DFT results

Within r2SCANh, Y27AsN26 (Fm-3m) is found to have a net spin moment of 0.00 μ_B/atom.

intermetallic NiIr4 (I4/m, #87) was studied in r²SCAN, where its net spin moment equals 0.24 μ_B/atom.

PbSi7 (lead silicide) (P-43m, #215) was studied in r²SCAN, where its net spin moment equals 0.00 μ_B/atom.

Ti4SnO10 (titanium tin oxide) (Cmmm, #65) was studied in r²SCAN, where its net spin moment equals 0.00 μ_B/atom.

Au3Tl3P2 (gold thallium phosphide) (R-3m, #166) was studied in r2SCAN+rVV10, where its net spin moment equals 0.00 μ_B/atom.

Within r²SCAN, intermetallic Li3PdCu3 (I4mm, #107) is found to have a net spin moment of 0.00 μ_B/atom.

Ca24Ru5WO36 (P-1) was studied in r²SCAN (remark: the magnetic order is undecided), where its net spin moment equals 0.12 μ_B/atom.

TbNi2Si2 (I4/mmm) was studied in r²SCAN (remark: 4f moments left out), where its net spin moment equals 0.00 μ_B/atom.

AgGaGe2Se6 (Cc, #9) was studied in r2SCAN+rVV10, where its net spin moment equals 0.00 μ_B/atom.

Within r²SCAN, Tl2P2S6 (Immm) is found to have a net spin moment of 0.00 μ_B/atom.

Ni6SnSi (P4/mmm) was studied in r²SCAN (remark: the magnetic order is undecided), where its net spin moment equals 0.04 μ_B/atom.

NaGdI4 (sodium gadolinium iodide) (P2/c, #13) was studied in r²SCAN, where its net spin moment equals 0.00 μ_B/atom.

CsY3Cu2Te6 (cesium yttrium copper telluride) (C2/m, #12) was studied in HSE06, where its net spin moment equals 0.00 μ_B/atom.

Sc3Rh3SiP2 (P-62m, #189) was studied in r²SCAN, where its net spin moment equals 0.00 μ_B/atom.

RhTa11N12 (C2) was studied in r²SCAN (remark: the magnetic order is undecided), where its net spin moment equals 0.00 μ_B/atom.

Within r²SCAN, intermetallic ScCu4Sn (F-43m, #216) is found to have a net spin moment of 0.00 μ_B/atom.